First-principles data

1. MoOCl4* + H* → MoOCl3* + HCl* over Mo(110) at an H precoverage of 10.7 per nm², A = 1.12 nm²: harmonic transition-state theory on rev-vdW-DF2 (remark: this method missed its lab check on clean surfaces' barriers; an adsorbed state may be short-lived; it may split as it lands; the layer rearranges into a higher form than its reference, and a lower one may exist; only an estimate, as no saddle converged; may be too fast, as any rise to the separated fragments isn't counted) log10 of the forward rate constant in s⁻¹ at 200 °C, per site at unit coverages -7.5, log10 of the forward rate constant in s⁻¹ at 300 °C, per site at unit coverages -3.5, log10 of the forward rate constant in s⁻¹ at 400 °C, per site at unit coverages -0.7
2. the reaction Zn(C2H5)(acac)* → Zn(C2H5)* + acac* on Ru(0001), acac: acetylacetonate: harmonic transition-state theory on r2SCAN+rVV10//rev-vdW-DF2 (remark: the same calculation in rev-vdW-DF2 missed its lab check on barriers) log10 of the forward rate constant in s⁻¹ at 200 °C 10.5, log10 of the forward rate constant in s⁻¹ at 300 °C 10.9, log10 of the forward rate constant in s⁻¹ at 400 °C 11.2, log10 of the site-normalized backward rate constant in s⁻¹ at unit coverages, 300 °C 11.5, base-10 logarithm of the reactive sticking coefficient at 300 °C 0.0
3. surface reaction AlH(ads) → Al(ads) + H(ads) on Ir(111): harmonic transition-state theory on optB88-vdW//rev-vdW-DF2 (remark: the same calculation in rev-vdW-DF2 missed its lab check on barriers; an earlier saddle may be higher) log10 of the forward rate constant in s⁻¹ at 200 °C 10.8, log10 of the forward rate constant in s⁻¹ at 300 °C 11.2, log10 of the forward rate constant in s⁻¹ at 400 °C 11.4, log10 of the site-normalized backward rate constant in s⁻¹ at unit coverages, 300 °C 11.6
4. dissociation of adsorbed SiIN(CH3)2 into SiN(CH3)2* and I* on Si-terminated TaSi2(10-12): harmonic transition-state theory on r2SCAN+rVV10//rev-vdW-DF2 (remark: the same calculation in rev-vdW-DF2 missed its lab check on barriers) log10 of the forward rate constant in s⁻¹ at 200 °C 7.1, log10 of the forward rate constant in s⁻¹ at 300 °C 8.2, log10 of the forward rate constant in s⁻¹ at 400 °C 9.0
5. conversion of surface-bound cyclo[C(CHCH)CCHCHCH] to cyclo[C(CHC)CCHCHCH] by O adatoms, with OH* as co-product, on Rh(211): harmonic transition-state theory on RPBE//rev-vdW-DF2 log10 of the forward rate constant in s⁻¹ at 200 °C, per site at unit coverages 3.9, log10 of the forward rate constant in s⁻¹ at 300 °C, per site at unit coverages 5.5, log10 of the forward rate constant in s⁻¹ at 400 °C, per site at unit coverages 6.6, log10 of the site-normalized backward rate constant in s⁻¹ at unit coverages, 300 °C 3.0
6. loss of one Cl atom from adsorbed AlCl2 to the Ni(111) surface, leaving AlCl* and Cl*: harmonic transition-state theory on rev-vdW-DF2 (remark: this method missed its lab check on barriers) log10 of the forward rate constant in s⁻¹ at 200 °C 11.3, log10 of the forward rate constant in s⁻¹ at 300 °C 11.5, log10 of the forward rate constant in s⁻¹ at 400 °C 11.6, log10 of the site-normalized backward rate constant in s⁻¹ at unit coverages, 300 °C 9.7
7. loss of one O atom from adsorbed CH3O to the W(110) surface, leaving CH3* and O*: harmonic transition-state theory on optB88-vdW//rev-vdW-DF2 (remark: the same calculation in rev-vdW-DF2 missed its lab check on barriers) log10 of the forward rate constant in s⁻¹ at 200 °C 2.8, log10 of the forward rate constant in s⁻¹ at 300 °C 4.8, log10 of the forward rate constant in s⁻¹ at 400 °C 6.1, log10 of the site-normalized backward rate constant in s⁻¹ at unit coverages, 300 °C -9.4
8. dissociation of adsorbed SiClF2 into SiClF* and F* on Si-terminated CoSi2(111): harmonic transition-state theory on RPBE//rev-vdW-DF2 log10 of the forward rate constant in s⁻¹ at 200 °C 6.4, log10 of the forward rate constant in s⁻¹ at 300 °C 7.5, log10 of the forward rate constant in s⁻¹ at 400 °C 8.3, log10 of the site-normalized backward rate constant in s⁻¹ at unit coverages, 300 °C 10.7
9. dissociation of adsorbed CH2NH into CHNH* and H* on Si-terminated NbSi2(10-12): harmonic transition-state theory on optB88-vdW//rev-vdW-DF2 (remark: the same calculation in rev-vdW-DF2 missed its lab check on barriers) log10 of the forward rate constant in s⁻¹ at 200 °C 6.9, log10 of the forward rate constant in s⁻¹ at 300 °C 8.0, log10 of the forward rate constant in s⁻¹ at 400 °C 8.8, log10 of the site-normalized backward rate constant in s⁻¹ at unit coverages, 300 °C 6.7, base-10 logarithm of the reactive sticking coefficient at 300 °C 0.0
10. the reaction CH2CH* → CH2C* + H* on Al/Rh-terminated RhAl(110): harmonic transition-state theory on optB88-vdW//rev-vdW-DF2 (remark: the same calculation in rev-vdW-DF2 missed its lab check on barriers) log10 of the forward rate constant in s⁻¹ at 200 °C 8.9, log10 of the forward rate constant in s⁻¹ at 300 °C 9.7, log10 of the forward rate constant in s⁻¹ at 400 °C 10.2, log10 of the site-normalized backward rate constant in s⁻¹ at unit coverages, 300 °C 9.6
11. reaction Ti(N(CH3)2)* + H* → Ti* + HN(CH3)2* on Si-terminated C54-TiSi2(111): harmonic transition-state theory on r2SCAN+rVV10//rev-vdW-DF2 (remark: the same calculation in rev-vdW-DF2 missed its lab check on barriers; only an estimate, as no saddle converged) log10 of the forward rate constant in s⁻¹ at 200 °C, per site at unit coverages -1.4, log10 of the forward rate constant in s⁻¹ at 300 °C, per site at unit coverages 1.1, log10 of the forward rate constant in s⁻¹ at 400 °C, per site at unit coverages 2.9, log10 of the site-normalized backward rate constant in s⁻¹ at unit coverages, 300 °C 8.7
12. splitting of surface-bound CH2N into surface-bound HCN and one hydrogen adatom on the nickel/silicon-terminated (010) face of NiSi (b the shortest axis, c the longest): harmonic transition-state theory on RPBE//rev-vdW-DF2 log10 of the forward rate constant in s⁻¹ at 200 °C 4.2, log10 of the forward rate constant in s⁻¹ at 300 °C 5.8, log10 of the forward rate constant in s⁻¹ at 400 °C 7.0, log10 of the site-normalized backward rate constant in s⁻¹ at unit coverages, 300 °C 4.6
13. the reaction CH3NH* → CH3* + NH* on Co(0001): harmonic transition-state theory on r2SCAN+rVV10//rev-vdW-DF2 (remark: the same calculation in rev-vdW-DF2 missed its lab check on barriers) log10 of the forward rate constant in s⁻¹ at 200 °C 0.4, log10 of the forward rate constant in s⁻¹ at 300 °C 2.6, log10 of the forward rate constant in s⁻¹ at 400 °C 4.2, log10 of the site-normalized backward rate constant in s⁻¹ at unit coverages, 300 °C -2.9
14. chlorine abstraction from adsorbed Al(CH3CH(CH2)CH3)3Cl by the aluminum/cobalt-terminated (110) face of CoAl to leave Al(CH3CH(CH2)CH3)3 and Cl on the surface: harmonic transition-state theory on r2SCAN+rVV10//rev-vdW-DF2 (remark: the same calculation in rev-vdW-DF2 missed its lab check on barriers; the program warned about an electronic state; the barrier may be too low, as DFT didn't follow the whole path; the slab's lower magnetic state isn't used) log10 of the forward rate constant in s⁻¹ at 200 °C 10.0, log10 of the forward rate constant in s⁻¹ at 300 °C 10.5, log10 of the forward rate constant in s⁻¹ at 400 °C 10.9, log10 of the site-normalized backward rate constant in s⁻¹ at unit coverages, 300 °C 4.6
15. SiCl2N(CH3)2* → SiClN(CH3)2* + Cl* on Ru/Si-terminated RuSi(110) with the CsCl structure: harmonic transition-state theory on RPBE//rev-vdW-DF2 log10 of the forward rate constant in s⁻¹ at 200 °C 7.4, log10 of the forward rate constant in s⁻¹ at 300 °C 8.5, log10 of the forward rate constant in s⁻¹ at 400 °C 9.2, log10 of the site-normalized backward rate constant in s⁻¹ at unit coverages, 300 °C 9.3
16. loss of one Cl atom from adsorbed Al(CH3)2Cl to the surface, forming Al(CH3)2* and Cl*, on Al-terminated CuAl2(001) (θ phase): harmonic transition-state theory on RPBE//rev-vdW-DF2 log10 of the forward rate constant in s⁻¹ at 200 °C 8.5, log10 of the forward rate constant in s⁻¹ at 300 °C 9.2, log10 of the forward rate constant in s⁻¹ at 400 °C 9.6, log10 of the site-normalized backward rate constant in s⁻¹ at unit coverages, 300 °C 12.3, base-10 logarithm of the reactive sticking coefficient at 300 °C -3.5
17. the reaction CCCCC* → CCCC* + C* on Ni-terminated δ-Ni2Si(100) (axes b < a < c): harmonic transition-state theory on RPBE//rev-vdW-DF2 log10 of the forward rate constant in s⁻¹ at 200 °C -2.5, log10 of the forward rate constant in s⁻¹ at 300 °C 0.2, log10 of the forward rate constant in s⁻¹ at 400 °C 2.1, log10 of the site-normalized backward rate constant in s⁻¹ at unit coverages, 300 °C 5.5
18. CCN(a) → CN(a) + C(a) on a tetragonal WSi2(112) slab terminated by Si: harmonic transition-state theory on optB88-vdW//rev-vdW-DF2 (remark: the same calculation in rev-vdW-DF2 missed its lab check on barriers) log10 of the forward rate constant in s⁻¹ at 200 °C -3.1, log10 of the forward rate constant in s⁻¹ at 300 °C -0.2, log10 of the forward rate constant in s⁻¹ at 400 °C 1.9
19. CH2C(C)CHCHC* dissociation into CHCHC* + CH2CC* on ScSi(010) with a mixed Sc/Si termination (c < a < b): harmonic transition-state theory on rev-vdW-DF2 (remark: this method missed its lab check on barriers) log10 of the forward rate constant in s⁻¹ at 200 °C -0.4, log10 of the forward rate constant in s⁻¹ at 300 °C 2.0, log10 of the forward rate constant in s⁻¹ at 400 °C 3.7, log10 of the site-normalized backward rate constant in s⁻¹ at unit coverages, 300 °C 3.5
20. the reaction C6H6* → cyclo[CCHCHCHCHCH]* + H* on Si-terminated hexagonal MoSi2(10-11): harmonic transition-state theory on RPBE//rev-vdW-DF2 (remark: the reactant is unbound in this method, so this means little) log10 of the forward rate constant in s⁻¹ at 200 °C 2.8, log10 of the forward rate constant in s⁻¹ at 300 °C 4.4, log10 of the forward rate constant in s⁻¹ at 400 °C 5.6
21. bond-breaking step that turns adsorbed SiHCl2 into adsorbed SiCl2 plus hydrogen adatom on Si/Ti-terminated Ti5Si3(0001): harmonic transition-state theory on rev-vdW-DF2 (remark: this method missed its lab check on barriers; the program warned about an electronic state) log10 of the forward rate constant in s⁻¹ at 200 °C 10.6, log10 of the forward rate constant in s⁻¹ at 300 °C 11.0, log10 of the forward rate constant in s⁻¹ at 400 °C 11.4, log10 of the site-normalized backward rate constant in s⁻¹ at unit coverages, 300 °C 2.4
22. elementary step *SiI2OC(CH3)(CHC(CH3)(O)) → *acac + *SiI2 over Si-terminated RhSi(011) (MnP-type cell with b < a < c), acac: acetylacetonate: harmonic transition-state theory on optB88-vdW//rev-vdW-DF2 (remark: the same calculation in rev-vdW-DF2 missed its lab check on barriers) log10 of the forward rate constant in s⁻¹ at 200 °C 1.0, log10 of the forward rate constant in s⁻¹ at 300 °C 3.3, log10 of the forward rate constant in s⁻¹ at 400 °C 5.0, log10 of the site-normalized backward rate constant in s⁻¹ at unit coverages, 300 °C 7.8
23. the reaction CH3C(CH3)N* → CH3C(CH2)N* + H* on Al/Ni-terminated NiAl(110): harmonic transition-state theory on r2SCAN+rVV10//rev-vdW-DF2 (remark: the same calculation in rev-vdW-DF2 missed its lab check on barriers) log10 of the forward rate constant in s⁻¹ at 200 °C 3.1, log10 of the forward rate constant in s⁻¹ at 300 °C 4.9, log10 of the forward rate constant in s⁻¹ at 400 °C 6.2, log10 of the site-normalized backward rate constant in s⁻¹ at unit coverages, 300 °C 6.5